DFT results

Nb (Im-3m, No. 229), pure shear stress on the (110) plane in the [1-11] direction
functional: DFT-r2SCAN
remark: the structure may change to another form before the highest stress
length of the most stretched Nb–Nb bond at 2.4% shear strain: 2.892 Å
length of the most stretched Nb–Nb bond at 3.5% shear strain: 2.907 Å
length of the most stretched Nb–Nb bond at 5.2% shear strain: 2.932 Å
length of the most stretched Nb–Nb bond at 7% shear strain: 2.959 Å
length of the most stretched Nb–Nb bond at 10.5% shear strain: 3.004 Å
length of the most stretched Nb–Nb bond at 14% shear strain: 3.047 Å